crystal, system, theory, remark, net restoring force F acting on the recoiling InF at 13.51 fs [eV/Å], net restoring force F acting on the recoiling InF at 24.61 fs [eV/Å], net restoring force F acting on the recoiling InF at 39.52 fs [eV/Å], net restoring force F acting on the recoiling InF at 55.83 fs [eV/Å], net restoring force F acting on the recoiling InF at 78.43 fs [eV/Å], net restoring force F acting on the recoiling InF at 102.43 fs [eV/Å]
"initially bare amorphous InGaZnO₄, with O replaced by 2 F at 0.9 per nm²", "recoil ejection of InF from the surface, kick along the outward normal to the group InF as a whole with ligands that it shared with its neighbours, which has 3 In-O and 1 F-Ga bonds to the surface and whose In lies 1.10 Å below the highest atom, 1.16 nm² cell at 0 K, one trajectory after a recoil of 13.1 eV", r2SCAN molecular dynamics, a learned potential made the glass, 3.98, 4.62, 4.91, 3.63, 2.64, 2.44